Computed values

compound  space group  theory  result
Pd₃CaGe  P4mm, no. 99  r²SCAN  ħω_p (intraband, unscreened) 4.44 eV; minimum principal-axis bare plasma energy ħω_p,min 4.17 eV; localised surface plasmon Q factor (−ε1/ε2) for 633 nm light 0.27; αs (opaque sample) 38 %; visible light transmittance of a 10 nm film 25 %; width of the energy range where the principal components of Re ε differ in sign 0.00 eV
Rh₄YB  P6/mmm, no. 191  r²SCAN  Y 4d partial density of states at the Fermi level per eV per Y atom 0.35; Rh 4d partial density of states at the Fermi level per eV per Rh atom 0.99; B 2p partial density of states at the Fermi level per eV per B atom 0.28
Ta6V3Ni3C2  Imm2  r²SCAN  volume per atom 13.5 A^3/atom
Cu₃BaLi₄F₁₂  Im-3, no. 204  r²SCAN+U  energy above hull (E_hull) 0.0 meV atom⁻¹; volumetric mass density 4.54 g/cm3
SmBr₂F  R3m, no. 160  r²SCAN+rVV10  effective hole mass parallel to the ab plane 3.0 m_0; effective hole mass along the crystallographic c axis 0.51 m_0
PtTe  Cmcm, no. 63  r²SCAN  shortest Pt–Te bond length 2.64 Å
O  P4₂/mnm, no. 136  HSE06  size of the largest magnetic moment inside any oxygen atomic sphere 0.56 μB
HoB₂C₂  P4/mbm, no. 127  r²SCAN  L* (CIELAB colour) 60; a* coordinate in CIELAB color space 18; b* value 12; chroma in the CIE L*a*b* colour space 22